Sb2S3(100) (Pnma)/CaF2(110) (Fm-3m) heterointerface by r2SCAN+rVV10 with HSE06 band edges => VBM of the film relative to the substrate 3.65 eV, CBM of the film relative to the substrate -4.06 eV
MoSe2(0001) (P6_3/mmc)/MgAl2C2(0001) (P-3m1) heterointerface by r2SCAN+rVV10 with HSE06 band edges => VBM of the film relative to the substrate -0.753 eV, CBM of the film relative to the substrate -1.88 eV
PrSF(001) (P4/nmm)/CdSe(100) (F-43m) heterointerface by r2SCAN+rVV10 with HSE06 band edges (remark: 4f levels left out) => VBM of the film relative to the substrate -1.62 eV, CBM of the film relative to the substrate -0.936 eV
RbSmS2(10-14) (R-3m)/SiO2(10-10) (P3_221) heterointerface by r2SCAN+rVV10 with HSE06 band edges (remark: 4f levels left out) => VBM of the film relative to the substrate 2.25 eV
P-4m2 AlInAs2(100) [zincblende (110)] on F-43m ScNiSb(110) by r2SCAN+rVV10 with HSE06 band edges => VBM of the film relative to the substrate -1.22 eV, CBM of the film relative to the substrate -0.178 eV
InS(100) (Pnnm)/SrTiO3(110) (Pm-3m) heterointerface by r2SCAN+rVV10 with HSE06 band edges => VBM of the film relative to the substrate 0.923 eV, CBM of the film relative to the substrate -0.525 eV
RbLaS2(0001) (R-3m)/HfS2(0001) (P-3m1) heterointerface by r2SCAN+rVV10 with HSE06 band edges => VBM of the film relative to the substrate 1.26 eV, CBM of the film relative to the substrate 2.84 eV
I41/a BaAu2O4(110) on Pm-3m BaSnO3(110) by r2SCAN+rVV10 with HSE06 band edges => VBM of the film relative to the substrate 1.76 eV, CBM of the film relative to the substrate 2.18 eV